First-principles data

We ran Boltzmann equation in r²SCAN, with Si's mass set to 20 on Be₄GeSiSe₄ (R3m) (temperature: 300, mass of: Si, mass: 20.0) and found that its relative coherence contribution to the lattice thermal conductivity at 300 K (BTE, r2SCAN, one element's mass changed) is 0.28 %, its four-phonon contribution to the total scattering rate of heat-carrying phonons at 300 K with one element's mass modified (BTE, r2SCAN) is 6.5 %, its phonon mean free path at 50% cumulative lattice thermal conductivity at 300 K (BTE, r2SCAN, one element's mass changed) is 117.0 nm, its r2SCAN phonon thermal conductivity in the a direction at 300 K from Boltzmann transport theory with one element's mass artificially altered is 58.53 W/(m·K), its phonon thermal conductivity along the b axis at T = 300 K from r²SCAN Boltzmann transport calculations with the mass of one atomic species modified is 58.53 W/(m·K) and its c-axis lattice thermal conductivity at 300 K from the Boltzmann transport equation in r2SCAN with the atomic mass of one element altered is 43.75 W/(m·K). We ran r²SCAN+rVV10 on BaAg₂SnTe₄ (I222) and found that its shear modulus μ is 12 GPa and its tensile modulus is 32 GPa. When BaMn₂OTe₂ (Imm2) is calculated with r²SCAN, the shear modulus μ is 21 GPa and the tensile modulus is 54 GPa. When ZnAl₂SnSb₄ (I4̄) is calculated with r²SCAN, the E_hull (compound itself excluded from the hull) is 3 meV per atom. We ran r²SCAN on a (010)-oriented Y₄Pt₄O₁₃ surface (Imm2) and found that its IP is 4.89 eV. We ran r²SCAN+rVV10 on the (0001) surface of MgGa2S4 (R-3m) and found that its surface energy σ is 0.13 J m-2. When a (131)-oriented Ca₅P₈ surface (C2/m) is calculated with r²SCAN, the surface energy σ is 0.64 J m-2. We ran r²SCAN on KNaAu₄ (F4̄3m) and found that its lowest principal plasma energy is 5.30 eV, its intermediate principal plasma energy normalized to the largest is 1, its solar absorptance of a flat surface is 34 %, its visible light transmittance of a film 10 nm thick is 59 %, its −ε1/ε2 at 633 nm is 1.98 and its spectral reflectance at 633 nm is 78 %. When Y₃AlH (Pm3̄m) is calculated with r²SCAN, the crystallographic density Dx is 4.44 g/cm^3, the E_hull (compound itself excluded from the hull) is 121 meV per atom, the energy of cohesion is 3.98 eV per atom and the density of states at the Fermi energy is 0.56 per eV per atom. When Ba3AgBi4O12 (I4/mmm) is calculated with r²SCAN, the volume is 15.8 Å³/atom. We ran GGA-PBEsol on MnIrSi₃ (Pbcn) and found that its shear modulus μ is 124 GPa and its tensile modulus is 313 GPa. We ran r²SCAN on NaSrCa₂Nb₄O₁₂ (Pm) and found that its calculated electronic band gap is 0.00 eV. When a (131)-oriented Bi₂MoO₆ surface (Pca2₁) is calculated with r²SCAN, the surface energy σ is 0.56 J m-2. We ran HSE on Li₂Zn₂InGaP₄ (P4̄m2) and found that its formation enthalpy is -0.54 eV per atom. When Ga₂Al₂Hf₃Sn₂O₁₆ (C2/m) is calculated with r²SCAN, harmonic, the lowest zone-center optical phonon frequency from r2SCAN (imaginary modes shown as negative) is 62 cm-1, the r2SCAN frequency of the highest-lying Γ phonon before the LO-TO correction is 799 cm-1, the r2SCAN minimum phonon frequency ω_min over cell-doubling modes (< 0 if imaginary) is 35 cm-1, the r2SCAN imaginary soft-mode frequency (most negative value, 0 if none) is 0 cm-1, the maximum phonon frequency (r2SCAN) is 801 cm-1 and the average phonon frequency ⟨ω⟩ calculated with r2SCAN is 390 cm-1. We ran r²SCAN+rVV10 on CaBi₂O₆ (P3̄1m) and found that its crystallographic density Dx is 7.05 g/cm^3, its E_hull (compound itself excluded from the hull) is 35 meV per atom and its energy of cohesion is 4.25 eV per atom.